r2SCAN+rVV10 gives a pseudomorphic Ni film on Ir(100) (remark: this method missed its lab check on wetting) a wetting energy per atom for monolayer 1 (relative to unstrained bulk metal, negative if wetting is favorable) of -0.31 eV, a ΔE per atom for adding monolayer 2 from unstrained bulk metal of 0.19 eV, a ΔE per atom for adding monolayer 3 from unstrained bulk metal of 0.09 eV, a formation energy of the first monolayer per unit area, from the bulk metal and the bare substrate of -0.67 J/m^2, an energy released per atom on forming the first monolayer from free gas-phase atoms (positive if exothermic) of 5.16 eV and a first-monolayer subsurface energy relative to the surface overlayer, per atom (negative if burial is favoured) of 0.50 eV.
rev-vdW-DF2 predicts that pseudomorphic Pt on Au(111) (remark: the same calculation in r2SCAN+rVV10 missed its lab check on wetting) has a wetting energy per atom for monolayer 1 (relative to unstrained bulk metal, negative if wetting is favorable) of 0.46 eV, a ΔE per atom for adding monolayer 2 from unstrained bulk metal of 0.23 eV, a ΔE per atom for adding monolayer 3 from unstrained bulk metal of 0.01 eV, a formation energy of the first monolayer per unit area, from the bulk metal and the bare substrate of 0.99 J/m^2 and a first-monolayer subsurface energy relative to the surface overlayer, per atom (negative if burial is favoured) of -0.31 eV.
rev-vdW-DF2 predicts that pseudomorphic Mo on W(110) (remark: the same calculation in r2SCAN+rVV10 missed its lab check on wetting) has a wetting energy per atom for monolayer 1 (relative to unstrained bulk metal, negative if wetting is favorable) of -0.17 eV, a ΔE per atom for adding monolayer 2 from unstrained bulk metal of -0.01 eV, a ΔE per atom for adding monolayer 3 from unstrained bulk metal of -0.01 eV, a formation energy of the first monolayer per unit area, from the bulk metal and the bare substrate of -0.37 J/m^2, an energy released per atom on forming the first monolayer from free gas-phase atoms (positive if exothermic) of 6.93 eV and a first-monolayer subsurface energy relative to the surface overlayer, per atom (negative if burial is favoured) of 0.14 eV.
RPBE gives a pseudomorphic Ni film on Pt(111) (remark: the same calculation in r2SCAN+rVV10 missed its lab check on wetting) a wetting energy per atom for monolayer 1 (relative to unstrained bulk metal, negative if wetting is favorable) of 0.28 eV, a ΔE per atom for adding monolayer 2 from unstrained bulk metal of 0.13 eV, a ΔE per atom for adding monolayer 3 from unstrained bulk metal of 0.29 eV, a formation energy of the first monolayer per unit area, from the bulk metal and the bare substrate of 0.66 J/m^2, an energy released per atom on forming the first monolayer from free gas-phase atoms (positive if exothermic) of 3.85 eV and a first-monolayer subsurface energy relative to the surface overlayer, per atom (negative if burial is favoured) of -0.61 eV.
RPBE predicts that a pseudomorphic Nb film on Ag(110) (remark: the same calculation in r2SCAN+rVV10 missed its lab check on wetting) has a wetting energy per atom for monolayer 1 (relative to unstrained bulk metal, negative if wetting is favorable) of 2.22 eV, a ΔE per atom for adding monolayer 2 from unstrained bulk metal of -0.21 eV, a ΔE per atom for adding monolayer 3 from unstrained bulk metal of -0.11 eV, a formation energy of the first monolayer per unit area, from the bulk metal and the bare substrate of 2.84 J/m^2, an energy released per atom on forming the first monolayer from free gas-phase atoms (positive if exothermic) of 4.16 eV and a first-monolayer subsurface energy relative to the surface overlayer, per atom (negative if burial is favoured) of -0.86 eV.
rev-vdW-DF2 predicts that Nb grown pseudomorphically on the clean TiC(100) surface (remark: the same calculation in r2SCAN+rVV10 missed its lab check on wetting) has a wetting energy per atom for monolayer 1 (relative to unstrained bulk metal, negative if wetting is favorable) of 0.51 eV, a ΔE per atom for adding monolayer 2 from unstrained bulk metal of 0.27 eV, a ΔE per atom for adding monolayer 3 from unstrained bulk metal of 0.14 eV and a formation energy of the first monolayer per unit area, from the bulk metal and the bare substrate of 0.88 J/m^2.
r2SCAN+rVV10 gives pseudomorphic Hf on TiN(111) with a full monolayer of O on the next N sites (remark: this method missed its lab check on wetting; an idealized termination) a wetting energy per atom for monolayer 1 (relative to unstrained bulk metal, negative if wetting is favorable) of 0.62 eV, a ΔE per atom for adding monolayer 2 from unstrained bulk metal of -0.14 eV, a ΔE per atom for adding monolayer 3 from unstrained bulk metal of 0.21 eV, a formation energy of the first monolayer per unit area, from the bulk metal and the bare substrate of 1.29 J/m^2 and an energy released per atom on forming the first monolayer from free gas-phase atoms (positive if exothermic) of 6.06 eV.
r2SCAN+rVV10 predicts that a pseudomorphic Ta film on Os(0001) (remark: this method missed its lab check on wetting) has a wetting energy per atom for monolayer 1 (relative to unstrained bulk metal, negative if wetting is favorable) of 0.00 eV, a ΔE per atom for adding monolayer 2 from unstrained bulk metal of 0.24 eV, a ΔE per atom for adding monolayer 3 from unstrained bulk metal of 0.38 eV, a formation energy of the first monolayer per unit area, from the bulk metal and the bare substrate of 0.01 J/m^2, an energy released per atom on forming the first monolayer from free gas-phase atoms (positive if exothermic) of 8.30 eV and a first-monolayer subsurface energy relative to the surface overlayer, per atom (negative if burial is favoured) of 0.07 eV.
RPBE gives a pseudomorphic W film on Ag(110) (remark: the same calculation in r2SCAN+rVV10 missed its lab check on wetting) a wetting energy per atom for monolayer 1 (relative to unstrained bulk metal, negative if wetting is favorable) of 3.86 eV, a ΔE per atom for adding monolayer 2 from unstrained bulk metal of -0.40 eV, a ΔE per atom for adding monolayer 3 from unstrained bulk metal of -0.15 eV, a formation energy of the first monolayer per unit area, from the bulk metal and the bare substrate of 4.94 J/m^2, an energy released per atom on forming the first monolayer from free gas-phase atoms (positive if exothermic) of 3.79 eV and a first-monolayer subsurface energy relative to the surface overlayer, per atom (negative if burial is favoured) of -0.93 eV.
GGA-PBEsol gives a pseudomorphic Au film on W(110) (remark: the same calculation in r2SCAN+rVV10 missed its lab check on wetting) a wetting energy per atom for monolayer 1 (relative to unstrained bulk metal, negative if wetting is favorable) of -0.64 eV, a ΔE per atom for adding monolayer 2 from unstrained bulk metal of -0.07 eV, a ΔE per atom for adding monolayer 3 from unstrained bulk metal of 0.03 eV, a formation energy of the first monolayer per unit area, from the bulk metal and the bare substrate of -1.45 J/m^2, an energy released per atom on forming the first monolayer from free gas-phase atoms (positive if exothermic) of 4.37 eV and a first-monolayer subsurface energy relative to the surface overlayer, per atom (negative if burial is favoured) of 1.63 eV.
GGA-PBEsol gives pseudomorphic Os on bare θ-TaN(0001), ending in Ta (remark: the same calculation in r2SCAN+rVV10 missed its lab check on wetting) a wetting energy per atom for monolayer 1 (relative to unstrained bulk metal, negative if wetting is favorable) of 0.02 eV, a ΔE per atom for adding monolayer 2 from unstrained bulk metal of 0.63 eV, a ΔE per atom for adding monolayer 3 from unstrained bulk metal of 0.26 eV, a formation energy of the first monolayer per unit area, from the bulk metal and the bare substrate of 0.04 J/m^2 and an energy released per atom on forming the first monolayer from free gas-phase atoms (positive if exothermic) of 9.44 eV.
RPBE predicts that a pseudomorphic Rh film on Ta(100) (remark: the same calculation in r2SCAN+rVV10 missed its lab check on wetting) has a wetting energy per atom for monolayer 1 (relative to unstrained bulk metal, negative if wetting is favorable) of -1.56 eV, a ΔE per atom for adding monolayer 2 from unstrained bulk metal of 0.60 eV, a ΔE per atom for adding monolayer 3 from unstrained bulk metal of 0.15 eV, a formation energy of the first monolayer per unit area, from the bulk metal and the bare substrate of -2.24 J/m^2, an energy released per atom on forming the first monolayer from free gas-phase atoms (positive if exothermic) of 6.54 eV and a first-monolayer subsurface energy relative to the surface overlayer, per atom (negative if burial is favoured) of 1.10 eV.